- I4/mmm Sr2TiO4(001) on Imma Zn2SnO4(001) [spinel (100)]: r2SCAN+rVV10 interfacial work of separation 1.54 J/m2, shortest interatomic distance across the interface 1.93 Å, interface dipole Δ -2.01 eV
- hexagonal CuAlO₂ (101̄0) on a tetragonal BaHfN₂ (001) substrate: r2SCAN+rVV10 interfacial work of separation 0.736 J/m2, shortest interatomic distance across the interface 1.77 Å, interface dipole Δ 1.16 eV
- cubic TbAs (100) on a cubic NdSb (100) substrate: r2SCAN+rVV10 interfacial work of separation 0.708 J/m2, shortest interatomic distance across the interface 3.11 Å, contact potential difference Φ(film) − Φ(substrate) 0.00862 eV
- tetragonal NbTe₄ (100) on a cubic Pd (110) substrate, coincidence cell 3: r2SCAN+rVV10 interfacial work of separation 2.48 J/m2, shortest interatomic distance across the interface 2.57 Å, contact potential difference Φ(film) − Φ(substrate) -0.140 eV
- rhombohedral Ba₂PCl (0001) on a cubic GaAs (111)B substrate: r2SCAN+rVV10 with HSE06 band edges valence band offset E_v(film) − E_v(substrate) -0.359 eV, conduction band offset E_c(film) − E_c(substrate) 0.150 eV
- monoclinic LaNbO₄ (110) on a tetragonal MgSb₂O₆ (001) substrate: r2SCAN+rVV10 interfacial work of separation 1.57 J/m2, shortest interatomic distance across the interface 1.94 Å, interface dipole Δ -2.21 eV
- orthorhombic IrGe (001) on a monoclinic Gd₃BiO₃ (001) substrate: r2SCAN+rVV10 (remark: this method failed a lab check: work of separation) interfacial work of separation 1.53 J/m2
- double perovskite Ba₂YBiO₆ in Fm3̄m: r2SCAN theoretical band gap E_g 2.81 eV